- amorphous SiO2 with 4.1 OH groups/nm², C atom (in C6H18N3Sn; bonded to 3 H and N; one of 6 alike) of the adsorbed product of the step O-H* + Sn(NMe2)4 → O-Sn(NMe2)3* + HNMe2, coverage = 0.69/nm2: HSE06 ΔSCF on r²SCAN+rVV10 geometries (remark: not checked against measurements; one small patch, and a learned potential made the glass; the surface is metastable, as it has a lower form; the product may have lower forms) C 1s core-electron binding energy shift (ΔCEBE) relative to C attached to 3 H and one N in gaseous Sn(N(CH3)2)4 0.46 eV